Simulation summary

Formula	Space group	System	Functional	Remark	Energy relative to the C2/m order with 46% unlike pairs [meV/atom]
tetragonal Hf4CN3	I4/mmm, #139	-	PET-OMAD-S (machine-learned potential)	-	0.762
monoclinic scandium indium nitride (Sc3InN4)	C2/m, #12	C2/m ordered phase, 38% dissimilar pairs	AM05	doubtful: it includes the strain energy of another functional's geometry	-1.224